| formula | system | method | remark | ΔBE(Ge 3d5/2) vs. Ge bonded to 4 H in gas-phase GeH$_4$, after adding the work function Φ of the adsorbate-free surface [eV] |
|---|---|---|---|---|
| Ru(0001)-(2×2) with 0.25 ML of O in hcp sites | Ge atom (in GeH3; bonded to 3 H, and to 3 Ru of the surface) of reacted GeH4 (split into GeH3 (on Ru) and H (on Ru)), coverage 0.99 per nm² | PBEsol ΔSCF on r2SCAN+rVV10 geometries | not checked against measurements; a 3p hole stands in for the 3d one; other products may be lower | -2.29 |